Calculated properties

Calculations on an unsupported (001) thin film of brookite-phase TiO2 with 2 cation layers (indexed on a 9.2 × 5.4 × 5.1 Å cell, bare) with r2SCAN+rVV10 (remark: not checked against measurements; the film left that phase as it relaxed, and what it became depends on the search) yield a d_1,2 (cation layers numbered from the surface, mean of both surfaces) of 3.146 angstrom.

With r2SCAN+rVV10, we obtain for a freestanding (110)-oriented monoclinic Hf0.5Zr0.5O2 (P21/c) thin film with a thickness of 12 cation layers (Hf and Zr in alternate planes, bare) (remark: not checked against measurements) an interlayer spacing between cation layers 1 and 2 (numbered from the surface with the higher vacuum level) of 1.263 angstrom, an interlayer spacing between cation layers 2 and 3 (numbered from the surface with the higher vacuum level) of 2.261 angstrom, an interlayer spacing between cation layers 3 and 4 (numbered from the surface with the higher vacuum level) of 1.446 angstrom, an interlayer spacing between cation layers 4 and 5 (numbered from the surface with the higher vacuum level) of 2.145 angstrom, an interlayer spacing between cation layers 5 and 6 (numbered from the surface with the higher vacuum level) of 1.495 angstrom and an interlayer spacing between cation layers 6 and 7 (numbered from the surface with the higher vacuum level) of 2.124 angstrom.

Calculations on a T-phase (P42/nmc) ZrO2 (001) film with 6 layers of metal ions and vacuum on both sides (indexed on a 3.6 × 3.6 × 5.2 Å cell, with 2 × (O added as a peroxide) on each face per 26 Å² cell) with r2SCAN+rVV10 (remark: not checked against measurements) yield a d_1,2 (cation layers numbered from the surface, mean of both surfaces) of 2.558 angstrom, a d_2,3 (cation layers numbered from the surface, mean of both surfaces) of 2.604 angstrom and a d_3,4 (cation layers numbered from the surface, mean of both surfaces) of 2.602 angstrom.

Calculations on a freestanding (100)-oriented cubic fluorite CeO2 (Fm-3m) film 6 cation layers thick (with 4 H2O taken up on each face per 29 Å² cell) with r2SCAN+rVV10 (remark: not checked against measurements) yield a d_1,2 (cation layers numbered from the surface, mean of both surfaces) of 2.713 angstrom, a d_2,3 (cation layers numbered from the surface, mean of both surfaces) of 2.713 angstrom and a d_3,4 (cation layers numbered from the surface, mean of both surfaces) of 2.714 angstrom.

Calculations on a vacuum-separated HfO2 (011) slab containing 8 cation planes and constructed from the non-centrosymmetric orthorhombic structure (space group Pca2_1) (polar axis c, with 1 × (O replaced by N on the positive face and O replaced by F on the negative face) per 37 Å² cell) with r2SCAN+rVV10 (remark: not checked against measurements) yield a cation layer 1–2 spacing (numbering from the +P face) of 1.272 angstrom, a cation layer 2–3 spacing (numbering from the +P face) of 2.001 angstrom, a cation layer 3–4 spacing (numbering from the +P face) of 1.716 angstrom, a cation layer 4–5 spacing (numbering from the +P face) of 1.823 angstrom, a cation layer 5–6 spacing (numbering from the +P face) of 1.740 angstrom and a cation layer 6–7 spacing (numbering from the +P face) of 1.860 angstrom.

Calculations on a free-standing α-Al2O3(01-12) slab (corundum, R-3c) with 8 cation layers (indexed on a 4.8 × 4.8 × 13.0 Å cell, with 1 NH3 taken up on each face per 24 Å² cell) with r2SCAN+rVV10 (remark: not checked against measurements) yield a d_1,2 (cation layers numbered from the surface, mean of both surfaces) of 1.322 angstrom, a d_2,3 (cation layers numbered from the surface, mean of both surfaces) of 2.100 angstrom, a d_3,4 (cation layers numbered from the surface, mean of both surfaces) of 1.405 angstrom and a d_4,5 (cation layers numbered from the surface, mean of both surfaces) of 2.060 angstrom.

With r2SCAN+rVV10, we obtain for a (11-20)-cut slab of B4 (wurtzite, P63mc) GaN with 10 cationic layers and vacuum on both sides (with 1 HCl taken up on each face per 29 Å² cell) (remark: not checked against measurements) a d_1,2 (cation layers numbered from the surface, mean of both surfaces) of 1.493 angstrom, a d_2,3 (cation layers numbered from the surface, mean of both surfaces) of 1.610 angstrom, a d_3,4 (cation layers numbered from the surface, mean of both surfaces) of 1.587 angstrom, a d_4,5 (cation layers numbered from the surface, mean of both surfaces) of 1.591 angstrom and a d_5,6 (cation layers numbered from the surface, mean of both surfaces) of 1.592 angstrom.

With r2SCAN+rVV10, we obtain for a (11-20)-cut slab of B4 (wurtzite, P63mc) AlN with 7 cationic layers and vacuum on both sides (bare) (remark: not checked against measurements) a d_1,2 (cation layers numbered from the surface, mean of both surfaces) of 1.319 angstrom, a d_2,3 (cation layers numbered from the surface, mean of both surfaces) of 1.609 angstrom and a d_3,4 (cation layers numbered from the surface, mean of both surfaces) of 1.541 angstrom.